First-principles data

hybrid DFT (HSE06) gives In2GeTe (I-42d) a HSE06 Young's modulus of 55 GPa, a shear modulus calculated with the HSE06 hybrid functional of 21 GPa and a bulk modulus of 42.8 GPa.
hybrid DFT (HSE06) predicts that rhombohedral ordered Mg$_{0.8}$Hg$_{0.2}$Se (R3m) has a volume of 27.0 Å^3/atom.
r²SCAN+rVV10 gives PrInO$_3$ perovskite (remark: 4f moments left out) a magnetization M of 0.00 μB/atom.
DFT (r2SCAN) predicts that the (01$\bar{1}$5) surface plane of rhombohedral IrCu$_3$ (R$\bar{3}$m) has a WF of 4.96 eV.
DFT (r2SCAN) gives the (001) surface of NaZnP (P4/nmm) a VBM depth below vacuum of 2.40 eV.
r²SCAN, harmonic gives LiBaPO4 (P63) a lowest zone-center optical phonon frequency from r2SCAN (imaginary modes shown as negative) of 75 cm⁻¹, a highest zone-centre mode frequency from r²SCAN, neglecting LO–TO splitting of 1084 cm⁻¹, a lowest r2SCAN phonon frequency at zone-boundary points q = G/2 (negative if imaginary) of 38 cm⁻¹, a phonon ω$_{min}$ (r2SCAN, negative if imaginary, else 0) of 0 cm⁻¹, a maximum phonon energy ħω_max (r²SCAN) of 1111 cm⁻¹ and an average phonon frequency (r2SCAN) of 442 cm⁻¹.
GW (G₀W₀@r²SCAN) gives orthorhombic C$_3$H$_9$O$_3$NS (P2$_1$2$_1$2$_1$) a calculated E$_g$ of 9.37 eV.
DFT (r2SCAN) predicts that Dy3Co2Si3 (Cmcm) (remark: 4f moments left out) has a magnetization M of 0.00 μB/atom.
DFT (r2SCAN) predicts that tetragonal MnGa$_3$ (P4$_2$/mnm) has a magnetic moment enhancement for a volume increase of 1% of 2.66 %.
hybrid DFT (HSE06) predicts that monoclinic SrV$_4$O$_8$ (C2/m) has a calculated direct band gap of 1.95 eV, a ρ of 3.93 g/cc and a formation energy ΔE$_{cp}$ relative to the most competing phases of 84 meV per atom.
DFT (r2SCAN) predicts that the (10$\bar{1}$2) surface plane of trigonal Pd$_3$Au$_2$Bi (P$\bar{3}$m1) has a surface formation energy of 0.93 J/m².
DFT (r2SCAN) predicts that trigonal Rb$_2$LiAlH$_6$ (P$\bar{3}$m1) has a magnetization M of 0.00 μB/atom.
PBEsol+DMFT at 600 K with J = 0.3 eV and a fixed double counting, paramagnetic gives tetragonal Ti$_4$CrC$_4$ (I4/m) (j: 0.3, double counting: fixed, bands: pbesol, kelvin: 600) a DMFT-calculated electronic gap of the paramagnet of 0.0 eV, a DMFT mass enhancement of 1.30, a Sommerfeld parameter γ per f.u. in dynamical mean-field theory (DMFT) of 16.9 mJ/(mol K²), a largest screened local moment along one axis from paramagnetic DMFT of 0.50 μ_B and a maximum DMFT instantaneous local moment √⟨m_z²⟩ of 1.83 μ_B.
r²SCAN+U predicts that YMn₃Al₄O₁₂ (Im-3) has a magnetization M of 0.00 μB/atom.
DFT (r2SCAN) gives MgBe2P2 (P-3m1) a calculated E$_g$ of 1.07 eV.
hybrid DFT (HSE06) predicts that monoclinic Sr$_2$P$_2$S$_6$ (P2$_1$/c) has an E$_f$ of -1.25 eV per atom.